V₆Ag₆Zn [R3̄m] was studied in PBE, where its largest spin moment on one atom equals 2.450 μB.
Within HSE06, Bi₂FeAlO₆ [Pmm2] (remark: not the ground state) is found to have a largest spin moment on one atom of 4.149 μB.
Within PBE+U, Na₂CoF₅ [C2/c] is found to have a largest spin moment on one atom of 3.260 μB.
Within PBEsol, RuCoNi [I4mm] (remark: doubtful) is found to have a largest spin moment on one atom of 0.861 μB.
MnZn3SeTe3 [Amm2] (at 4 GPa) was studied in BLYP, where its largest spin moment on one atom equals 4.126 μB.
Within PBE, FeZnAsCl [Cm] (ε_biax = +2.4% in the (001) plane) is found to have a largest spin moment on one atom of 3.072 μB.
Hf₃Cr₂In₃ [P6₃/mcm] was studied in PBE, where its largest spin moment on one atom equals 2.860 μB.
FeOCl [P2/c] was studied in PBE+U, where its largest spin moment on one atom equals 3.767 μB.
K₂Co₂O₃ [P2₁/c] was studied in r2SCAN, where its largest spin moment on one atom equals 2.490 μB.
Within r2SCAN, Li₂Ag₃MnF₈ [P1] is found to have a largest spin moment on one atom of 3.760 μB.
Within PBE+U, tetragonal scheelite BiVO4 [I41/a] is found to have a largest spin moment on one atom of 0.000 μB.
Within PBE+U, Na₆Mn₂FeO₆ [C2/c] is found to have a largest spin moment on one atom of 4.500 μB.